Calculated properties

- GeZrO4 [Cmmm], (010) surface, 6.7 Å film: r2SCAN+rVV10 ionization energy 7.83 eV